compound	symmetry	theory	DOS at EF [per eV per atom]
Pd4PtAu7	P-3m1, no. 164	r2SCAN	0.49
ScNi2Al4	Pnma	r2SCAN	0.39